Calculated properties

Q: What does PBEsol on HSE06 geometries give for vanadium on the Zr site in m-zirconium(IV) oxide (charge +2, spin 1/2, about C1 symmetry, nucleus: O with 1 V at 1.85 Å and 3 Zr at 2.32 to 2.89 Å, 2.42 Å from the atom with the most spin) (remark: a lower, rearranged state exists)?
A: The isotropic part of the ¹⁷O hyperfine tensor is -15.5 MHz, the anisotropic ¹⁷O hyperfine coupling constant b (A∥ = a + 2b) is -20.2 MHz, the e²qQ/h for ¹⁷O is 2.06 MHz and the spin density integrated over the atom's Voronoi cell is 0.134 electrons.

Q: What does PBEsol on HSE06 geometries give for the Ir_Al defect in α-aluminum(III) oxide (charge -1, spin 1/2, about C1 symmetry, nucleus: O with 4 Al at 1.85 to 2.01 Å, 4.75 Å from the atom with the most spin)?
A: The isotropic part of the ¹⁷O hyperfine tensor is -8.24 MHz, the anisotropic ¹⁷O hyperfine coupling constant b (A∥ = a + 2b) is -1.27 MHz, the e²qQ/h for ¹⁷O is 3.08 MHz and the spin density integrated over the atom's Voronoi cell is 0.009 electrons.